Calculated properties

At the HSE06 level, triclinic Bi1 O7 Y3 (010) in P-1, no. 2 (outermost layer O, subsurface O and 2 O, from the bulk band edges) shows an ionization energy of 7.0 eV.
According to r2SCAN+rVV10, a neutral Hf vacancy in HfS3 in P21/m (Hf-rich) has a defect formation enthalpy ΔHf of 7.8 eV.